DFT results

compound & system & method & remark & overall reaction energy per atom removed [eV] \\
\hline
F-terminated m-ZrO$_2$($\bar{1}$11) (18.0 F nm⁻²) & reaction Zr* + 4 F* + 2 NMe3(g) → Zr vacancy + ZrF4(NMe3)2(g) at a top Zr atom (originally bonded to 6 F; already out on the surface, 6.4 Å from its lattice site), reconstructed surface, 1.33 nm² cell & HSE06-D3(BJ)//r2SCAN+rVV10 & not checked against measurements; the surface has many rebuilt forms, and lower ones may exist; the surface is metastable, as it has a lower form & 0.50 \\